DFT results

[PBEsol ΔSCF on r2SCAN+rVV10 geometries] clean (110) surface of molybdenum, surface Mo atom (bonded to 10 Mo, and to Cl of the adsorbate; level with the adsorbate-free surface's top heavy atom; one of 8 alike) beside reacted WCl5 (split into ClW (on Mo) and 4 × Cl (on Mo)), surface coverage 0.89 nm⁻² (remark: its lab check passed, but had no case like this; other products may be lower): binding energy of the Mo 3d5/2 photoemission line (zero at the Fermi level, calibrated using one measured line) = 227.63 eV, XPS chemical shift of Mo 3d5/2 from the substrate component = -0.27 eV
[r2SCAN ΔSCF on r2SCAN+rVV10 geometries] clean (0001) surface of ruthenium, Mo atom (in MoO2; bonded to 2 O, and to 2 Ru of the surface) of the adsorbed product of the step MoO2Cl* → MoO2* + Cl* (earlier: MoO2Cl2 dissociates at its bond to Cl), surface coverage 0.99 nm⁻² (remark: its lab check passed, but had no case like this; its calibration, in a metal, may not carry over; the product may have lower forms; less sure for a transition metal in a compound): binding energy of the Mo 3d5/2 photoemission line (zero at the Fermi level, calibrated using one measured line) = 228.71 eV